Simulation summary

[GGA-PBEsol] Σ65 (740)[001] symmetric tilt grain boundary in fcc Ir (remark: not checked against measurements): W_sep = 5.00 J/m²
[ωB97M-V//ωB97X-D3(BJ)] the gas-phase dissociative electron attachment e⁻ + Co(NH2)(chd) → Co(NH2)⁻ + chd, chd: 1,3-cyclohexadiene (remark: not checked against measurements; a ground state's spin is unsure): minimum energy thermochemically required for the reaction at 0 K = 0.86 eV
[HSE06 + Boltzmann transport with a constant mean free path] Zr3Al4C6 (R-3m), r2SCAN structure (remark: not checked against measurements): [ρ(B) − ρ(0)]/ρ(0) (orbital, B ⊥ J, mean of three axes, Bλ = 100 T nm) = 3.1 %, [ρ(B) − ρ(0)]/ρ(0) (orbital, B ⊥ J, mean of three axes, Bλ = 1000 T nm) = 91 %, orbital Δρ/ρ (B ∥ I, three-axis average, Bℓ = 100 T nm) = 1.5 %, orbital Δρ/ρ (B ∥ I, three-axis average, Bℓ = 1000 T nm) = 28 %
[HSE06//r2SCAN+rVV10] Si(100)-(2×1), with one H on each dimer atom, after replacing 1.7 H per nm² by I, 1.18 nm² cell (remark: r2SCAN+rVV10 missed its lab check on level shifts): VBM of the upper half of the slab vs. vacuum = -5.83 eV, E_LUMO − E_vac for the upper half of the slab = -3.98 eV
[HSE] sapphire (Al2O3), substitutional F impurity at the O site (FO), charge 0, spin 1/2, about C2 symmetry, nucleus: Al with 5 O at 1.82 to 2.02 Å, with the most spin, mean of 2 alike (remark: this charge is never the stable one; the isotropic part lacks core polarization): principal ²⁷Al hyperfine coupling of smallest magnitude = 568 MHz, intermediate-magnitude principal value of the ²⁷Al hyperfine tensor = 569 MHz, largest-magnitude principal value of the ²⁷Al hyperfine tensor = 637 MHz
[rev-vdW-DF2//r2SCAN+rVV10] bare Ru(0001), inhibitor layer of dichlorodimethylsilane (bound by SiMe2Cl2 → SiC2H5Cl2* + ½ H2), 1.57 nm² cell (remark: r2SCAN+rVV10 missed its lab check on layers' densities and losses): incremental reaction energy per molecule from 0 to 0.6 molecules per nm² = -0.61 eV
[r2SCAN-D4/SMD//B3LYP-D4] hydrolysis of the Ge–Si bond in the SiGe cluster model GeH(OH)2-SiH3 by H2O in aqueous solution, in neat water with 3 additional explicit waters, direct route without adduct formation (remark: this method missed its lab check; ωB97M-V's barriers for Ge and SiGe are far above those from measured etch rates): activation free energy at 25 °C (largest rise from the reactants or any earlier minimum) = 152.5 kJ mol⁻¹, per-bond log10 TST rate (rate in s⁻¹) in water alone at T = 25 °C = -13.9
[scalar-relativistic MP2] an isolated pair of neutral C and Os atoms, lowest electronic state found, head-on collision, by centre-of-mass energy (remark: not checked against measurements; less sure, as one determinant describes the pair poorly): internuclear separation at closest approach for E = 300 eV = 0.642 Å
[PBEsol (partly with r2SCAN force constants) + T-matrix and Boltzmann transport] BN (F-43m), N vacancy, charge state +3, free-carrier scattering neglected (remark: the same calculation in r2SCAN missed its lab check on dopants that give free carriers; the defect's scattering is probably a little low; a lower structure may have been missed; this charge state may not be the stable one): critical defect density nc for a 10% loss of lattice thermal conductivity (LTC) at 300 K = 4e+18 cm⁻³, critical defect density nc for a 50% loss of lattice thermal conductivity (LTC) at 300 K = 5.2e+19 cm⁻³
[HSE06 ΔSCF on r2SCAN+rVV10 geometries] Si0.5Ge0.5(100)-(2×1) with the dangling bond of every dimer atom saturated by one H, F atom (bonded to Si of the surface) of reacted NF3 (split into F2N (on Ge) and F (on Si)), adsorbed at a surface density of 0.82 × 10¹⁴ per cm² (remark: one random arrangement of the alloy; other products may be lower): BE(F 1s) relative to E_vac of the surface prior to adsorption (single-line experimental calibration) = 690.19 eV
[transition-state theory on r2SCAN+rVV10] bare W(110), reaction Hf(NO3)4 → HfN4O12* (with its ring open) at a full inhibitor layer of acetylacetone (enol) (bound by Hacac → C5H7O2* + ½ H2; 2.7 per nm²), 1.48 nm² cell, gas at 10 Pa (remark: not checked against measurements; an upper limit; with estimated vibrations): log10 of the reaction probability per impingement at T = 250 °C = 0.0
[r2SCAN+rVV10] amorphous InGaZnO4 with 6.9 OH/nm², reaction O-H* + O-AlMe2* → (O)2AlMe* + CH4 (later ligand exchange; following O-H* + AlMe3 → O-AlMe2* + CH4; the grafted Al is bonded to one O and one OH of the surface), in-plane supercell area 1.16 nm² (remark: one patch of a glass that a learned potential made): Bader atomic charge Q(O) of the reacting atom in the transition-state structure = -1.24 e, Bader atomic charge Q(H) of the reacting atom in the transition-state structure = 0.41 e, Bader atomic charge Q(Al) of the reacting atom in the transition-state structure = 2.49 e, Bader atomic charge Q(C) of the reacting atom in the transition-state structure = -0.63 e
[optB88-vdW//rev-vdW-DF2] Al(CH3)Br(ads) → AlBr(ads) + CH3(ads) on γ-TiAl(110) with Al termination (remark: the same calculation in rev-vdW-DF2 missed its lab check): activation energy from the adsorbed reactant = 0.41 eV
[ωB97M-V//ωB97X-D3(BJ)] reaction CuCl(OH)(g) + e⁻ → CuCl(g) + OH⁺(g) + 2e⁻ (remark: not checked against measurements; the double hybrid and the other functionals disagree): minimum energy thermochemically required for the reaction at 0 K = 15.43 eV
[PBE0-D3(BJ)/SMD//B3LYP-D4] the aqueous cleavage of the Ge-Si bond of GeH2(SiH3)-SiH3 (a cluster model of SiGe) by F⁻ with NH4⁺, 3 further explicit waters, etchant at 1 mol/L, its parts already together, direct path with no adduct (remark: this method missed its lab check; ωB97M-V's barriers for Ge and SiGe are far above those from measured etch rates): activation free energy at 25 °C (largest rise from the reactants or any earlier minimum) = 175.8 kJ mol⁻¹, lg(k/s⁻¹) per bond from Eyring theory at 25 °C and c(preassociated etchant) = 1 mol/L = -18.0
[HSE06-D3//r2SCAN+rVV10] AlMe2Cl adsorbed on fluorinated wurtzite ZnO(10-10), with 11.9 F per nm², non-dissociative adsorption, θ = 0.75 nm⁻² (remark: not checked against measurements; counts from the monomer, though the vapour can be largely dimers; the surface is metastable, as it has a lower form; at best metastable, as a reacted form is lower in r2SCAN+rVV10; a bond of the surface opens): energy of adsorption, negative when adsorption is favorable = -1.95 eV
[r2SCAN+rVV10] Be/O co-doped AlN (4.17% Be on metal sites, 4.17% O on anion sites) constrained to the flat-layered hexagonal geometry, 0 GPa, Al46Be2N46O2 quasirandom supercell, single configuration (remark: not checked against measurements): energy relative to the wurtzite-type (B4) structure = 222.9 meV per formula unit
[ωB97M-V//ωB97X-D3(BJ)] fragmentation pathway [CH2NH2]⁺ → NH2CH + [H]⁺ (gas phase), parent molecule: aminomethyl radical (remark: not checked against measurements): dissociation energy (T = 0 K) = 10.28 eV
[HSE] interstitial hydrogen in an a-HfO2 stack contacted on both sides by TaN(001) electrodes, distance 7.7 Å to the electrode's outermost atomic plane, interface 1, in the a-HfO2 layer, 8.0×10¹³ cm⁻² (remark: one site in one model): Bader electron transfer from the defect to the electrode = -0.02, H–Hf bond length, the shortest bond of the H atom = 1.94 Å, Q_Bader(H) = -0.52 e
[DLPNO-CCSD(T)/CBS//B3LYP-D4 plus ωB97M-V/SMD solvation] solution-phase reaction HF + SiH(OSiH3)3 → SiHF(OSiH3)2 + SiH3(OH) (solvent: water), undissociated solutes at 1 mol L⁻¹ in pure water, no explicit solvent molecules (remark: checked against only a few measurements; the continuum hydrates HF too weakly): ΔG of reaction (25 °C) = -25.9 kJ mol⁻¹
[ωB97M-V//ωB97X-D3(BJ)] the gas-phase dissociation GaMe(iBu)⁺ → GaMe + iBu⁺ (rearranged) (remark: not checked against measurements): dissociation energy (T = 0 K) = 1.97 eV
[rev-vdW-DF2] AlBrI3_ads → AlBrI2_ads + I_ads on aluminum-terminated Al3Ti(110) (remark: this method missed its lab check): activation energy from the adsorbed reactant = 0.79 eV
[RPBE//rev-vdW-DF2] elementary step MoOCl4* → MoOCl3* + Cl* on O-covered Mo(110) with 6.2 preadsorbed O atoms per nm², slab cell with a surface area of 1.12 nm² (remark: no saddle, as the path falls straight to the products): barrier along the proposed path, relative to the gas-phase reactant = -2.45 eV
[LAK ΔSCF on r2SCAN geometries] TiN(001)–monoclinic ZrO2(010)–TiN(001) sandwich structure, Ti atom (bonded to 6 N at 2.09 to 2.15 Å; 4.2 Å into the electrode from the electrode's outer plane) in a stack (remark: atoms' shifts narrowly missed their lab check; one small model of the interface; the stack has a lower, rebuilt form; the stack's own moments are left out): BE(Ti 2p3/2) from the Fermi level after calibration against a single measured line = 455.00 eV, Ti 2p BE shift vs. the electrode-interior average = 0.01 eV